First-principles data

a-InGaZnO4 cooled at a rate of 270 × 10¹² K/s, Ga atom (bonded to 4 O at 1.81 to 1.87 Å), pristine, quenched model 1 | HSE06 on r²SCAN geometries (remark: such values missed their lab check; a learned potential made the glass) | nuclear quadrupole coupling constant C_Q of ⁷¹Ga -8.3 MHz